Calculated properties

| Crystal | Symmetry | Case | Functional | Work function [eV] |
|---|---|---|---|---|
| V2Mo2C3 | C2/m | (101)-oriented surface | r2SCAN | 4.27 |
| Ti4Cr2Ge5 | Ibam | (110)-oriented surface, spin polarization neglected | PBEsol | 4.79 |
| HfTiRu2 | P4/mmm | (102)-oriented surface | r2SCAN | 4.42 |
| BaCd4Ge3 | P4/mmm | (112) surface | r2SCAN | 3.88 |
| δ-AuSn | P6_3/mmc | (10-10)-oriented surface | r2SCAN | 4.32 |
| Zr3S | Cmcm | (130)-oriented surface | r2SCAN | 3.64 |
| CuMnTeO6 | P42nm | (110) surface | r2SCAN | 6.80 |
| Sm2Ru5Ga9 | I4/mmm | (101)-oriented surface | r2SCAN | 4.18 |
| YPtCu | Pnma | (101)-oriented surface | r2SCAN | 3.95 |
| Mn2RhPb | I-4m2 | (112)-oriented surface | r2SCAN | 4.22 |
| La3Ge | P4_2/n | (001)-oriented surface | PBEsol | 2.95 |
| Th3AlC3 | P4/mmm | (102)-oriented surface | r2SCAN | 3.70 |
| FeB-type TiSi | Pnma | (110) surface | r2SCAN | 4.06 |
| Fe3Co | P4/mmm | (201)-oriented surface | r2SCAN | 3.95 |
| LaSnBi | Cmcm | (021)-oriented surface | r2SCAN | 4.29 |
| SrLaAu3 | Cmcm | (101)-oriented surface | r2SCAN | 2.95 |